Calculations on an O atom (bonded to 2 Ga and 2 Zn; to 2 Ga and 1 Zn without the defect; 2.84 Å from the defect) at interstitial H (charge -1; as a hydroxyl; nearest metals Zn at 2.5 Å, Ga at 2.6 Å, Ga at 2.6 Å, Zn at 2.7 Å and Zn at 2.9 Å) in amorphous Ga-Zn oxide (Ga:Zn = 1:1) with r2SCAN meta-GGA (remark: such values missed their lab check; a learned potential made the glass; metals trap two of the electrons) yield a ¹⁷O NMR quadrupolar coupling parameter C_Q of 2.17 MHz and a η (EFG) of 0.81.